crystal & symmetry & case & theory & surface energy [J/m²] \\
\hline
(100) TiCo2Al2 surface & I4mm & film 11.2 angstroms in thickness & PET-OMat-S (machine-learned potential) & 2.42 \\